First-principles data

According to DFT-LDA, Au1 Bi1 S2 [#166] (+1.5% (0001) biaxial strain) has a minimum optical phonon frequency ω$_{min}$ at the Γ point (imaginary modes negative) of 44.62 cm-1.
At the r2SCAN meta-GGA level, Hf3Sn [Pm-3m] shows a Fermi-surface average of v$_F$ of 3.310 10⁵ m/s.